First-principles data

r2SCAN run on orthorhombic lithium samarium germanide (Li2Sm2Ge3) (Cmcm) finished: interband ε2 (0.5 eV) = 37, interband ε2 (0.75 eV) = 26, interband ε2 (1 eV) = 19, interband ε2 (1.25 eV) = 15, interband ε2 (1.5 eV) = 15, interband ε2 (2 eV) = 19